crystal  symmetry  case  functional  remark  mean outward NN displacement Δr around the defect [angstrom]  greatest distance moved by any host atom [angstrom]
Ga4Al2As3Sb3  P3m1, No. 156  neutral As vacancy (site 3 of 3), supercell of 36 atoms  r²SCAN  -  -0.190  0.510
Sr3YPt8  Cm, No. 8  neutral Pt vacancy (site 4 of 4), supercell of 36 atoms  r²SCAN  -  0.013  0.112
MgZr2Al  I4/mmm  neutral Mg vacancy, 32-atom cell  r²SCAN  -  -0.038  0.091
Ti3Cr2C2N3  R-3m, No. 166  neutral N vacancy (next to 3 Cr and 3 Ti), supercell of 40 atoms  r²SCAN  -  0.049  0.070
BaIrRhSi2  I-4m2, No. 119  neutral antisite Ir on the Si sublattice, supercell of 25 atoms  r²SCAN  -  -0.126  0.320
In7P2Sb5  Cm  neutral In vacancy (site 7 of 7), 42-atom cell  r²SCAN  -  -0.347  0.477
RhPd7  Fm-3m, No. 225  neutral Rh vacancy, supercell of 32 atoms  r²SCAN  -  -0.016  0.016
TaVB3  Cmcm  neutral V vacancy, 50-atom cell  r²SCAN  -  -0.014  0.068
TiCoAgAl  P4mm, No. 99  neutral Co vacancy, supercell of 32 atoms  r²SCAN  doubtful  -0.028  0.135
Ta2WRu9  P4/mmm  neutral Ru vacancy (site 1 of 4), 48-atom cell  r²SCAN  -  -0.019  0.043
NiCu2Al2  R3m  neutral Al-on-Cu antisite (next to 3 Al, 6 Cu and 3 Ni), 35-atom cell  r²SCAN  -  0.024  0.069
Y3Ir2NiAl3  P31m, No. 157  neutral Y vacancy, supercell of 27 atoms  r²SCAN  -  -0.045  0.113